First-principles data

Q: What does rev-vdW-DF2 give for CdSn2GeO4 (space group Cm)?
A: The avg. NN distance at the Cd site (4 neighbors) is 2.245 Å.

Q: What does DFT (PBE) give for As₄Ba₃Cd₂ (space group C2/m)?
A: The avg. NN distance at the Cd site (4 neighbors) is 2.814 Å.

Task: estimate the DFT (PBE) result for CdO₆Zn₅ (space group Cm).
Answer: avg. NN distance at the Cd site (4 neighbors) 2.196 Å

Q: What does DFT (PBEsol) give for Cd5S3Se2 (space group Cm)?
A: The avg. NN distance at the Cd site (4 neighbors) is 2.567 Å.

Q: What does DFT (PBEsol) give for Cd2SSe (space group Cm)?
A: The avg. NN distance at the Cd site (4 neighbors) is 2.583 Å.

Q: What does DFT (PBEsol) give for Cd₄SSe₂Te (space group Pm)?
A: The avg. NN distance at the Cd site (4 neighbors) is 2.652 Å.

Q: What does DFT (PBE) give for BeCd₃O₄ (space group Cm)?
A: The avg. NN distance at the Cd site (4 neighbors) is 2.219 Å.

Task: estimate the DFT-LDA result for Cd₂Cs₂S₅Sb₂Se (space group Cm).
Answer: avg. NN distance at the Cd site (4 neighbors) 2.533 Å

Q: What does rev-vdW-DF2 give for CdSnGe2O4 (space group Cm)?
A: The avg. NN distance at the Cd site (4 neighbors) is 2.323 Å.

Task: estimate the r2SCAN meta-GGA result for Cd₅HgTe₆ (space group Cm).
Answer: avg. NN distance at the Cd site (4 neighbors) 2.839 Å

Task: estimate the DFT (PBE) result for Mg3Cd5O8 (space group Pm).
Answer: avg. NN distance at the Cd site (4 neighbors) 2.222 Å

Q: What does DFT (PBEsol) give for Cd₆S₂Se₃Te (space group C2)?
A: The avg. NN distance at the Cd site (4 neighbors) is 2.630 Å.